DFT results

crystal, symmetry, case, method, remark, result, experimental value
trigonal Se4 Sn1 Zr1, P-3m1, -, PBE+D3(BJ), -, volume per atom 25.0 Å3/atom, -
monoclinic AlNbO4, -, -3% biaxial strain in the (001) plane, HSEsol, -, calculated direct band gap 5.328 eV, -
Ta2SiS, Amm2, -, PET-OMat-S (machine-learned potential), -, volume per atom 16.7 Å3/atom, -
rhombohedral C2 Hf1 N3 Ti4, R3m, +0.5% biaxial strain in the (0001) plane, r²SCAN, -, electronic density of states near the Fermi level (within about 0.2 eV) 0.279 states/eV per atom; E_strain 0.888 meV/atom; average in-plane stress (tensile positive) 2.998 GPa, -
α-PbO2-type TiO2, -, +1% uniaxial strain along [001], GFN1-xTB (tight binding), -, hole effective mass (harmonic mean over directions) 1.138 m_e; E_strain 0.637 meV/atom; uniaxial stress (tension positive) 2.179 GPa, "unstrained TiO2 (anatase, I41/amd): hole mass = 0.8 m_e"
trigonal Al2 Ga1 In1 P4, P3m1, -, SevenNet-l3i5 (machine-learned potential), -, bulk modulus B0 70 GPa, -
tetragonal Ba2 O6 Pb1 Zr1, P4/mmm, +1.5% uniaxial strain along [001], GLLB-SC, doubtful, hole effective mass (harmonic mean over directions) 0.619 m_e, -
monoclinic As1 In4 P1 Sb2, Cm, -, PET-OMAD-S (machine-learned potential), without LO-TO splitting, highest phonon wavenumber at q = 0 (without LO–TO splitting) 296 1/cm, -